First-principles data

Q: What does DFT-HSE06 give for Sr5LuO12 in P1 (middle pair) (remark: doubtful: it includes the strain energy of another functional's geometry)?
A: The pair binding energy (negative = bound) is -1.090 eV.

Q: What does DFT-HSE06 give for Ti2TaNbAl10Hg2 in P4mm (middle pair) (remark: doubtful: it includes the strain energy of another functional's geometry)?
A: The pair binding energy (negative = bound) is -0.575 eV.

Q: What does r2SCAN+rVV10 give for Hf15Te10Br2 in Cm (far pair) (remark: doubtful: it includes the strain energy of another functional's geometry)?
A: The pair binding energy (negative = bound) is -0.021 eV.

Q: What does WC give for Sr7TaO8 in I4/mmm (far pair) (remark: doubtful: it includes the strain energy of another functional's geometry)?
A: The pair binding energy (negative = bound) is -0.978 eV.

Task: estimate the r2SCAN+D3(BJ) result for Ta3W3S6SbTe5 in Cm (far pair) (remark: doubtful: the cells may differ in a second way, such as a distortion that only some of them made, so their differences needn't come from the stated change).
Answer: pair binding energy (negative = bound) -0.104 eV

Q: What does DFT-r2SCAN give for Zr2ZnPd8Ag in Cm (close pair) (remark: doubtful: the result may have an error that comes from the set-up or the analysis)?
A: The pair binding energy (negative = bound) is -0.083 eV.

Q: What does rev-vdW-DF2 give for In7Al28As12S2Sb21 in P1 (far pair) (remark: doubtful: it includes the strain energy of another functional's geometry)?
A: The pair binding energy (negative = bound) is 0.188 eV.

Q: What does r2SCAN+SOC give for Ba3AlSb2SO8 in P-1 (close pair) (remark: doubtful: it includes the strain energy of another functional's geometry)?
A: The pair binding energy (negative = bound) is -0.745 eV.

Task: estimate the PET-OMat-S (machine-learned potential) result for Na6Ca3Ge3Se2Br16 in P1 (middle pair).
Answer: pair binding energy (negative = bound) -0.950 eV

Q: What does PET-OMat-S (machine-learned potential) give for Ga3B15P16O2 in Cm (close pair) (remark: doubtful: the cells may differ in a second way, such as a distortion that only some of them made, so their differences needn't come from the stated change)?
A: The pair binding energy (negative = bound) is -1.865 eV.

Task: estimate the DFT-r2SCAN result for NbAl8 in C2/m (close pair) (remark: doubtful: the cell, or its vacuum, may be too small for this result).
Answer: pair binding energy (negative = bound) 0.342 eV

Task: estimate the DFT-PBEsol result for TiGa6AlAs8 in P1 (middle pair).
Answer: pair binding energy (negative = bound) -0.125 eV